DFT results

## MnGe2Se4 (R-3m), 300 K
r2SCAN+rVV10 results
median mean free path (MFP) of heat-conducting phonons: 15 nm
median group velocity of heat-carrying phonons: 1.8 km/s
τ_median of heat-conducting phonons: 7.5 ps

## double perovskite Cs2NaScF6, 300 K
r²SCAN results
median mean free path (MFP) of heat-conducting phonons: 19 nm
median group velocity of heat-carrying phonons: 2.1 km/s
τ_median of heat-conducting phonons: 8.0 ps